- hexagonal Zr3N2S (P63/mmc): r²SCAN shortest Zr–N bond length 2.29 angstrom, shortest Zr–S bond length 2.63 angstrom
- trigonal Ba3In2MoO9 (P-3m1): r²SCAN theoretical bandgap energy 2.04 eV
- CaBi2RuO6 (C2): r²SCAN shortest Ru–O bond length 1.95 angstrom, shortest Bi–O bond length 2.18 angstrom, shortest Ca–O bond length 2.25 angstrom
- Ti2Se3 (P21/m): r²SCAN C46 10.2 GPa
- trigonal WMo3Se4S4 (P3m1): r2SCAN+rVV10 shifted to the HSE06 gap refractive index for 589 nm light polarised normal to the c axis 4.87, n_c(589 nm) 3.35
- hexagonal YCo3Cu2 (P6/mmm): r²SCAN electron occupation of the 4d subshell per yttrium atom 2.4, occupied Y 4d band center relative to the Fermi level -2.77 eV, electron occupation of the 3d subshell per cobalt atom 7.8, occupied Co 3d band center relative to the Fermi level -2.40 eV, electron occupation of the 3d subshell per copper atom 9.7, occupied Cu 3d band center relative to the Fermi level -3.44 eV
- monoclinic La4Ir8P7 (P21/m): r²SCAN volume 17.8 Å³/atom
- Au2ZrSn (I4/mmm): r²SCAN Fermi-level density of states g(E_F) in the presence of SOC 0.41 per eV per atom
- cubic CaPdAgSn (F-43m): r²SCAN electron occupation of the 5p subshell per tin atom 3.4, occupied Sn 5p band center relative to the Fermi level -2.63 eV
- SrCaCu2O4 (I4/mmm): r²SCAN energy above the convex hull 26 meV per atom, energy of cohesion 4.83 eV per atom, ρ 5.32 g cm⁻³
- monoclinic RaCmCl5 (C2/c): r2SCAN+rVV10 density of states effective mass for electrons 18 m₀, N_c at 300 K 2e+21 per cm³, energy of the next same-spin conduction band above the lowest conduction band 0.00 eV, absolute energy difference between the majority- and minority-spin conduction band edges 0.84 eV, effective hole mass 1.7 m₀, hole density-of-states effective mass 1.2 m₀
- hexagonal Hf3Pd2CuAl3 (P-62m): r²SCAN average interband contribution to Im(ε) in the 800–2500 nm range 39
- monoclinic Li5ReO5 (C2/m): r²SCAN mean Bader charge on lithium atoms 0.89 e, mean Bader charge on rhenium atoms 2.54 e, mean Bader charge on oxygen atoms -1.40 e
- monoclinic Na3NpO4(OH)2·2H2O (P21/c): r²SCAN spacing of the two lowest CBs 0.00 eV, effective hole mass 5.7 m₀, hole density-of-states effective mass 5.0 m₀, effective valence band density of states (300 K) 2.8e+20 per cm³, energy separation ΔE to the next valence band 0.08 eV
- orthorhombic Ag2CuF4 (Cmmm): r²SCAN μ_Ag 0.03 μ_B, μ_Cu 0.69 μ_B
- Ba2YTaO6 (C2/m): r²SCAN electron occupation of the 2p subshell per oxygen atom 5.1, mean energy of the filled oxygen 2p states measured from the valence band edge -1.63 eV
- tetragonal TaNi9As2 (P4/mmm): r²SCAN normalized volume derivative of the magnetic moment, (V/M)(dM/dV) 1.85, bulk modulus 205 GPa
- hexagonal DyRhIn (P-62m): r²SCAN electron occupation of the 5d subshell per dysprosium atom 2.0, occupied Dy 5d band center relative to the Fermi level -2.38 eV, electron occupation of the 4d subshell per rhodium atom 8.5, occupied Rh 4d band center relative to the Fermi level -2.25 eV, electron occupation of the 5s subshell per indium atom 1.1, occupied In 5s band center relative to the Fermi level -6.01 eV
- monoclinic Zr4PTe4 (C2/m): r2SCAN+rVV10 interband contribution to ε_2 at 3 eV 9.5, interband contribution to ε_2 at 5 eV 10
- monoclinic Fr3Mn2Cl8 (C2/m): HSE largest unsigned sphere-projected magnetic moment among manganese sites 4.04 μ_B
- orthorhombic SrAg6Al6 (Immm): r²SCAN N(E_F) 0.24 per eV per atom
- rhombohedral CeZnPN (R-3m): r²SCAN V_zz at the N nucleus -0.32 ×10²¹ V/m², EFG asymmetry parameter η at the N site 0.00, modulus of the nitrogen nuclear quadrupole coupling e²Qq/h 0.160 MHz, highest-frequency N NQR line 0.120 MHz
- monoclinic La4CoSn2 (P21/m): r²SCAN La 5d partial density of states at the Fermi level per eV per La atom 0.55, La 4f partial density of states at the Fermi level per eV per La atom 0.068, Co 3d partial density of states at the Fermi level per eV per Co atom 0.30, Sn 5s partial density of states at the Fermi level per eV per Sn atom 0.010, Sn 5p partial density of states at the Fermi level per eV per Sn atom 0.22
- NiRh6Cu (C2/m): r²SCAN C46 0.3 GPa
- hexagonal Hf3RhPd2Al3 (P-62m): r²SCAN electron occupation of the 3p subshell per aluminum atom 2.4, occupied Al 3p band center relative to the Fermi level -2.96 eV
- Na3NpV2S6 (C2/m): r²SCAN total magnetic moment per atom 0.67 μB/atom
- orthorhombic NaTl4Br5 (Immm): r2SCAN+rVV10 shortest Na–Br bond length 2.97 angstrom, shortest Tl–Br bond length 3.24 angstrom
- Rb2K4Co2O5 (P42/mnm): r2SCAN+U volume 20.2 Å³/atom
- Ti2V3Ni (R-3m): r²SCAN modulus of the vanadium nuclear quadrupole coupling e²Qq/h 4.35 MHz, highest-frequency V NQR line 0.926 MHz, V_zz at the Ni nucleus -1.99 ×10²¹ V/m², EFG asymmetry parameter η at the Ni site 0.00, modulus of the nickel nuclear quadrupole coupling e²Qq/h 7.78 MHz, highest-frequency Ni NQR line 3.89 MHz
- tetragonal Sc2Cu2Ag (P4/mbm): r²SCAN position of the reflectivity dip 550 nm, reflectance R(λ_dip) 41 %
- orthorhombic LiNiIrO4 (Imma): r2SCAN+U effective valence band density of states (300 K) 4.3e+19 per cm³, ΔE to next VB (same spin) 0.00 eV, magnitude of the VBM offset between spin channels 0.07 eV
- trigonal AcSiBO5 (P3121): r²SCAN mean Bader charge on actinium atoms 2.41 e, mean Bader charge on silicon atoms 3.31 e, mean Bader charge on boron atoms 2.44 e, mean Bader charge on oxygen atoms -1.63 e